Compound & Symmetry & System & Theory & Result \\
\hline
Nb2AuAl3 & P63/mmc & - & RPBE & adsorption energy of H by RPBE -0.62 eV \\
MgTeO4 & P2/c & - & HSE06+D3 & calculated band gap 3.93 eV \\
Cd3BeTe4 & P-43m & point defect O_i & the study of a defect in DD-RSH-CAM (with r²SCAN+rVV10's lattice and size correction) & defect's acceptor level by DD-RSH-CAM, above the valence-band top 1.51 eV; defect's deepest level by DD-RSH-CAM, from the nearer band edge 0.90 eV \\
Zr3Ga3C5 & P63/mmc & - & DFT-r2SCAN & shear modulus 148 GPa; Young's modulus 353 GPa \\